baddeleyite (zirconium oxide), (Nb_Zr–N_O) defect complex, charge +1, spin 1/2, on the O site with 3 Zr at a mean 2.09 Å, about C1 symmetry, nucleus: Zr with 6 O at 2.03 to 2.27 Å and 1 N at 2.25 Å, 2.25 Å from the atom with the most spin
functional: r²SCAN on HSE06 geometries
remark: not checked against measurements; this charge is never the stable one
quadrupole interaction constant eQV_zz/h for zirconium-91: -26.6 MHz

ordered Hf0.5Zr0.5O2 (Pc), (H_i–Al_Zr) defect complex, polar orthorhombic phase, Hf and Zr in alternate (001) planes, charge -1, spin 1/2, about C1 symmetry, nucleus: Zr with 7 O at 2.06 to 2.28 Å, 3.47 Å from the atom with the most spin
functional: DD-PBE0 on HSE06 geometries
remark: not checked against measurements; this charge is never the stable one
quadrupole interaction constant eQV_zz/h for zirconium-91: -17.8 MHz

monoclinic hafnium dioxide (P2_1/c), (Zr_Hf–La_Hf) defect complex, charge +1, spin 1, about C1 symmetry, nucleus: Zr with 7 O at 2.05 to 2.20 Å, part of the defect, 2.05 Å from the atom with the most spin
functional: DD-PBE0 on HSE06 geometries
quadrupole interaction constant eQV_zz/h for zirconium-91: 11.2 MHz
Voronoi atomic spin population ρ: -0.026 electrons